Calculations on LaAuBi2 (space group P4/nmm, tetragonal) (relaxed using the r2SCAN functional) with r²SCAN (remark: without dispersion, so weakly bound layers or chains may lie too far apart) yield an areal ballistic conductance for transport normal to the (001) plane of 0.219 ×10¹⁵ S/m², an areal ballistic conductance for transport normal to the (100) plane of 0.405 ×10¹⁵ S/m², an areal ballistic conductance for transport normal to the (110) plane of 0.358 ×10¹⁵ S/m², an areal ballistic conductance for transport normal to the (101) plane of 0.386 ×10¹⁵ S/m² and an areal ballistic conductance for transport normal to the (111) plane of 0.350 ×10¹⁵ S/m².